First-principles data

ωB97M-V/SMD//B3LYP-D4 predicts that the second transition state in the aqueous oxidation of the Ga-As bond of Ga(OH)2(H2O)-AsH2 (a cluster model of GaAs) by Cl2 (3 further explicit waters, etchant at 1 mol/L, multistep oxidation; at this point: Ga-Cl forms and Ga-As breaks) has a Wiberg bond index of the Ga–As bond to the leaving group of 0.56, an intrinsic atomic orbital (IAO) charge on the Ga center of 1.17 e, an IAO-derived partial atomic charge on the As being displaced of 0.62 e and a Ga-Cl WBO (bond being formed) of 0.18.
ωB97M-V/SMD//B3LYP-D4 predicts that the TS3 structure on the Ga–As cleavage pathway of Ga(OH)$_{2}$(H$_{2}$O)-AsH$_{2}$ (a molecular model of GaAs) reacting with HF in water (6 further explicit waters, etchant at 1 mol/L, a path on which the metal first binds the new group; at this point: Ga-As breaks) has a Wiberg bond index of the Ga–As bond to the leaving group of 0.29, an intrinsic atomic orbital (IAO) charge on the Ga center of 1.30 e and an IAO-derived partial atomic charge on the As being displaced of 0.23 e.
ωB97M-V/SMD//B3LYP-D4 gives the fourth transition state in the aqueous oxidation of the Ga-As bond of Ga(OH)2(H2O)-AsH2 (a cluster model of GaAs) by HO2⁻ (3 further explicit waters, etchant at 1 mol/L, multistep oxidation; at this point: Ga-As breaks and 2 H transfers) a Wiberg bond index of the Ga–As bond to the leaving group of 0.57, an intrinsic atomic orbital (IAO) charge on the Ga center of 1.14 e and an IAO-derived partial atomic charge on the As being displaced of 0.79 e.